DFT results

Crystal & System & Theory & Remark & Isotropic ⁹¹Zr hyperfine coupling a [MHz] \\
\hline
baddeleyite (zirconium oxide) & Si atom occupying a Zr lattice site complexed with a Si atom occupying a Zr lattice site, charge -1, spin 1/2, about C1 symmetry, nucleus: Zr with 7 O at 2.03 to 2.31 Å, 5.79 Å from the atom with the most spin & HSE06 & hardly checked against measurements for such a metal; this charge is never the stable one; much of the isotropic part may be the PAW potential's error; the isotropic part is numerically unsure by about 3 MHz; the orbital term is left out, and may be large; the isotropic part lacks core polarization & -9.00 \\